First-principles data

amorphous InGaZnO4 of low density (5.24 g/cm³), Ga atom (with a share of the trapped electrons; neighbours O at 1.87, 1.91 and 1.96 Å; nearest metal Zn at 2.45 Å; 3.39 Å from the defect) at an O vacancy (charge 0; the missing O was bonded to 2 In and 1 Ga; nearest metals In at 2.4 Å, In at 2.5 Å, Ga at 3.1 Å, Ga at 3.4 Å and In at 3.5 Å) by HSE06 on r²SCAN geometries (remark: such values missed their lab check; a learned potential made the glass) -> C_Q (e²qQ/h) of ⁷¹Ga -25.5 MHz, ηQ 0.69